DFT results

Task: estimate the HSE result for ordered Rb₀.₆Li₀.₄I (Immm).
Answer: lattice constant a 4.588 Å, lattice constant b 6.263 Å, lattice constant c 27.30 Å, density 3.830 g/cm³, mean distance to the nearest neighbour 3.198 Å and shortest distance between two atoms 2.784 Å

Q: What does r²SCAN give for a neutral V(Zn) center in GaZn₂Y₃ (P-3m1) (36 atoms per supercell)?
A: The density of states within about 0.4 eV of the Fermi level is 0.713 states/eV per atom.